Q: What does r2SCAN give for Cs2Li4Br5Cl (space group I-42m)?
A: The lattice constant a is 5.987 Å, the lattice constant c is 19.53 Å, the density is 3.457 g/cm³, the mean distance to the nearest neighbour is 2.680 Å, the shortest distance from Cl to its first shell of neighbours is 2.395 Å and the longest distance from Cl to its first shell of neighbours is 2.395 Å.

Task: estimate the HSE06 result for InGa3BBi5 (space group R3m).
Answer: formation energy 0.23 eV/atom

Task: estimate the r2SCAN result for CsNaSe (space group P4/nmm) (on the lattice of RbNaSe).
Answer: static dielectric constant 7.3

Task: estimate the HSE06 result for TiNi4Au (space group F-43m).
Answer: theoretical band gap 0.00 eV

Task: estimate the BEEF-vdW result for Ta5Ru (space group C2/m).
Answer: density of states within about 0.2 eV of the Fermi level 0.728 states/eV per atom

Task: estimate the TPSS result for CdZnSi2As4 (space group I-4) (+2% isotropic strain within the (100) plane).
Answer: theoretical smallest direct gap 0.826 eV

Q: What does r2SCAN+rVV10 give for Sn4SiGe5 (space group Cm)?
A: The formation energy is 0.06 eV/atom.

Task: estimate the MS-B86bl result for Ag4CuAu3Sb4 (space group I-42m) (remark: doubtful: it includes the strain energy of another functional's geometry).
Answer: formation energy -0.01 eV/atom

Task: estimate the TM result for SrPdSb (space group P-6m2).
Answer: formation energy -0.87 eV/atom

Task: estimate the GAM result for Ba2Nb2Se2OF2 (space group I4/mmm).
Answer: volume 20.3 Å³/atom

Q: What does MS1 give for Bi2O2BrI (space group P4mm)?
A: The mean electron effective mass is 0.38 m_e.

Task: estimate the r2SCAN+SOC result for CdY3N (space group Pmmm).
Answer: volume 22.7 Å³/atom

Q: What does LAK give for SnCd3SSe3 (space group R3m) (external pressure of 1.5 GPa)?
A: The density of states within about 0.2 eV of the Fermi level is 0.085 states/eV per atom.

Task: estimate the HSE06 result for Co3NiSi8 (space group Pm-3m) (+1.5% isotropic strain within the (110) plane).
Answer: volume 12.6 Å³/atom

Task: estimate the PBEsol result for Mg2La3Ag (space group P4/mmm) (remark: without LO-TO splitting).
Answer: highest zone-center phonon frequency 204 cm-1

Task: estimate the DD-RSH-CAM result for NaTaOCl4 (space group C2) (-1.6% isotropic strain within the (100) plane).
Answer: theoretical smallest direct gap 5.225 eV

Q: What does r2SCAN+SOC give for Rh3Ag2Sb (space group P-3m1)?
A: The volume is 15.8 Å³/atom.

Q: What does MACE-MPA-0 (machine-learned potential) give for Sc2GeTe (space group P63/mmc) (+3.6% uniaxial strain along [11-20])?
A: The volume is 23.9 Å³/atom.

Task: estimate the r2SCAN result for LuInF4 (space group C2/c).
Answer: volume 17.8 Å³/atom

Task: estimate the optPBE-vdW result for Nb7Au (space group P4/mmm).
Answer: volume 18.1 Å³/atom

Task: estimate the PBEsol result for ZrCu4Sn (space group F-43m).
Answer: lowest optical phonon at the zone centre (negative if imaginary) 82.58 cm⁻¹

Task: estimate the PBEsol result for BaMgSi3 (space group I-4m2).
Answer: bulk modulus 55 GPa

Q: What does PBEsol give for Cs2AgTlCl2F4 (space group I4/mmm)?
A: The volume is 23.0 Å³/atom.

Q: What does PBEsol give for Rb3K3Te2F2 (space group Fmmm)?
A: The mean electronic relative permittivity is 3.777 and the long-wavelength refractive index (mean over directions) is 1.943.

Task: estimate the LDA result for BAl3P3As (space group Pmm2).
Answer: formation energy -0.33 eV/atom

Task: estimate the HSEsol+SOC result for SrCaMgTeO6 (space group Cm).
Answer: volume 11.8 Å³/atom

Q: What does r2SCAN give for BaCaAuAg (space group F-43m)?
A: The phonon-limited resistivity at 300 K is 33.9 μΩ cm.

Task: estimate the PBEsol result for orthorhombic calcium metagermanate perovskite (remark: without LO-TO splitting).
Answer: highest zone-center phonon frequency 751 cm-1

Task: estimate the r2SCAN-L result for FeNi3B2 (space group Fmm2) (remark: not the ground state).
Answer: density of states within about 0.2 eV of the Fermi level 0.750 states/eV per atom, spin polarisation near the Fermi level -33.42 % and largest spin moment on one atom 2.215 μB

Q: What does r2SCAN+SOC give for Sr2PtAuN (space group P4/mmm)?
A: The volume is 22.2 Å³/atom.

Task: estimate the PBEsol result for RbIF6 (space group R-3m).
Answer: elastic constant C13 5.71 GPa, elastic constant C33 21.79 GPa, elastic constant C44 4.28 GPa, Poisson's ratio (Hill average) 0.307, longitudinal speed of sound in a polycrystal 2.358 km/s and transverse speed of sound in a polycrystal 1.244 km/s

Task: estimate the HSE06 result for CsHf2N3 (space group P-3m1).
Answer: theoretical smallest direct gap 2.788 eV